Q: What does rev-vdW-DF2 give for solid PbZn(hfac)4 (molecular crystal in P21/c with Z = 8 in the primitive cell, ordered approximant of a disordered structure) (remark: the crystal wasn't fully relaxed)?
A: The mean Pb-O bond length is 2.415 Å, the mean Zn-O bond length is 2.043 Å, the shortest intermolecular O-C contact is 2.85 Å, the shortest intermolecular F-C contact is 2.97 Å, the shortest intermolecular F-H contact is 2.48 Å and the shortest intermolecular Pb-O contact is 2.94 Å.